Computed values

In3PAs2 (space group Imm2, orthorhombic)
functional: DFT (PBEsol)
average volume per atom: 27.3 A^3/atom

BiInS2Te (space group Imm2)
functional: r2SCAN+D4
average volume per atom: 33.8 A^3/atom

Sc2TaNbO8 (space group P2), -0.75% uniaxial strain along [001]
functional: DFT (r2SCAN)
average volume per atom: 11.7 A^3/atom

Be2Zn2STe3 (space group Cm)
functional: DFT (PBEsol)
average volume per atom: 22.6 A^3/atom

CsGaSeTe (space group Fmmm, orthorhombic)
functional: DFT (PBEsol)
average volume per atom: 33.1 A^3/atom

Ga4Sb3Bi (space group P-43m, cubic)
functional: PET-OMAD-S (machine-learned potential)
average volume per atom: 29.3 A^3/atom

Pt3Zn5 (space group Pmm2, orthorhombic)
functional: MACE-MPA-0 (machine-learned potential)
average volume per atom: 14.7 A^3/atom

ZnGaAlSe4 (space group I-4), at 1 GPa
functional: DFT (PBEsol)
average volume per atom: 23.0 A^3/atom

NaLiSb2Se4 (space group Cm)
functional: DFT (PBEsol)
average volume per atom: 24.3 A^3/atom

NaHNb2O6 (space group R3, rhombohedral)
functional: AM05
average volume per atom: 12.0 A^3/atom

Co7Ni (space group Pmm2, orthorhombic), -0.75% (001) biaxial strain
functional: PET-OMat-S (machine-learned potential)
average volume per atom: 10.7 A^3/atom

BaCaHfTiO6 (space group I-4), -4.5% biaxial strain in the (001) plane
functional: DFT (LDA)
average volume per atom: 11.7 A^3/atom

Fe2S3 (space group R-3c, rhombohedral), -1.5% axial strain in the [0001] direction
functional: DFT (PBE)
average volume per atom: 13.7 A^3/atom

B2 W0.5Mo0.5
functional: DFT (PBEsol)
average volume per atom: 15.5 A^3/atom

MoPtP2F2 (space group P3m1, trigonal), pressure: 1.5 GPa
functional: rev-vdW-DF2
average volume per atom: 15.8 A^3/atom

CsRbTeI6 (space group F-43m, cubic), +1.5% axial strain in the [001] direction
functional: PET-OMat-S (machine-learned potential)
average volume per atom: 48.6 A^3/atom